r²SCAN+rVV10 predicts that one Ca atom on free-standing monolayer 1H-MoS2 with Nb in place of one Mo (at the transition state for passing through) has a nearest-neighbor Ca–Nb distance of 2.94 Å and a structural deformation energy of the sheet of 7.40 eV.